Simulation summary

compound; space group; case; theory; result
Pd2Si; P31m; Cu substituting for Pd (4-fold site), 1 in 18; HSE06; density of states N(E) averaged over approximately E_F ± 0.4 eV 0.142 states/eV per atom
HfTi2V2N5; I4/mmm; (001) surface, 10.6 Å film; r2SCAN+SOC; density of states N(E) averaged over approximately E_F ± 0.2 eV 0.603 states/eV per atom
La2TiIr3Si4; P-4m2; neutral Ir vacancy (5-fold site), 30-atom cell, from the pure elements; SevenNet-l3i5 (machine-learned potential); defect formation enthalpy ΔH_f 1.86 eV
AuLa₂Ge; -; (110) film, around 10 Å in thickness, indices relative to the ordered structure's axes, outermost La exchanged for Ce; PBEsol; magnetic moment 0.34 μB/atom